Within r²SCAN, Pt4Cu3 (R-3m) is found to have a modulus of elasticity in shear of 79 GPa and a modulus of elasticity in tension of 213 GPa. RhNi₅Zr₂ (Amm2, orthorhombic) was studied in r²SCAN, where its D_calc equals 9.03 g/cm³, its E_hull (compound itself excluded from the hull) equals 12 meV atom⁻¹, its cohesive energy equals 5.49 eV atom⁻¹ and its density of states at the Fermi level equals 0.68 per eV per atom. Co₂Mn₃As₅ (P6₃/mmc, hexagonal) was studied in r²SCAN, where its total magnetic moment per atom equals 1.25 μ_B/atom. Within r²SCAN, the neutral V_Ca defect in PtCaSr₂SbTe₂ (P6₃/mmc, hexagonal) (Ca-rich) is found to have a formation enthalpy of 5.45 eV. The neutral V_Zr defect in Bi₈Rh₇Zr₈ (F4̄3m, cubic) was studied in r²SCAN, where its ΔM_tot per vacancy equals 0.00 μ_B. Zr₁₅N₁₆ (P1̄, triclinic) was studied in r²SCAN, where its modulus of elasticity in shear equals 155 GPa and its modulus of elasticity in tension equals 385 GPa. The (110) surface of Cu3Al2 (I4/mmm) was studied in r²SCAN, where its surface formation energy equals 1.12 J m-2. Within r²SCAN, the (001) surface of MgFeGe2 (Pbam) is found to have a surface formation energy of 0.87 J m-2. Sr23ZnZr4O32 (Cm) was studied in PBE0, where its formation energy from the elements equals -2.94 eV atom⁻¹. LiInSiO4 (Pnma) was studied in HSE06, where its calculated bandgap energy equals 5.10 eV. Within HSE06, Ti₄YSrBaKO₁₂ (Amm2, orthorhombic) is found to have a formation energy from the elements of -3.20 eV atom⁻¹. Within HSEsol, Mg12Hg3SnTe16 (P-4m2) (no spin) is found to have a D_calc of 4.68 g/cm³. Within DD-r²SCANH with spin-orbit coupling, BiGaWO6 (P31c) is found to have a calculated bandgap energy of 3.60 eV. Nb₃CuPb₂O₁₀ (I4₁/amd, tetragonal) was studied in r²SCAN, where its D_calc equals 6.96 g/cm³ and its cohesive energy equals 5.85 eV atom⁻¹. Within DD-RSH-CAM with spin-orbit coupling, CdBi₂S₄ (Fd3̄m, cubic) is found to have a calculated bandgap energy of 1.50 eV. Li2Tl3AgIn6Se12 (C2/m) was studied in r²SCAN+rVV10, where its bulk modulus equals 52 GPa. Within vdW-DF-cx, rhombohedral BS is found to have a total magnetic moment per atom of 0.00 μ_B/atom. Within r²SCAN, the (112) surface plane of InAuCuTi (I4̄m2, tetragonal) is found to have an adsorption energy of intact H₂ (r²SCAN) of -0.41 eV. The (110) surface plane of BeZnSe₂ (I4̄2d, tetragonal) was studied in r²SCAN, where its surface formation energy equals 0.48 J m-2. Mo₃Ir₂O₁₂ (Pbcn, orthorhombic) was studied in r²SCAN+U, where its total magnetic moment per atom equals 0.00 μ_B/atom. MgTi5Al4 (P4/m) was studied in r²SCAN, where its total magnetic moment per atom equals 0.00 μ_B/atom. Within r²SCAN+U, Mn₃Mg₁₀O₁₆ (Pmmm, orthorhombic) is found to have a calculated direct band gap of 2.61 eV. The (10-10) surface of Al3TaN4 (P63mc) was studied in r²SCAN, where its surface formation energy equals 2.30 J m-2. Within r²SCAN+rVV10, 2H-VS₂ (P6₃/mmc, hexagonal) is found to have a modulus of elasticity in shear of 29 GPa and a modulus of elasticity in tension of 74 GPa.